DFT results

* zinc-blende GaAs, complex of a H interstitial and a S-on-As substitution, charge +1, spin 1/2, about C3v symmetry, nucleus: As with 4 Ga at 2.44 to 2.45 Å, 8.52 Å from the atom with the most spin, mean of 3 alike: HSE (remark: this charge is never the stable one; the isotropic part lacks core polarization; in a test radical the isotropic part was over 25% off the all-electron value) isotropic ⁷⁵As hyperfine coupling a 21.8 MHz, axial ⁷⁵As hyperfine coupling b (A∥ = a + 2b) 4.55 MHz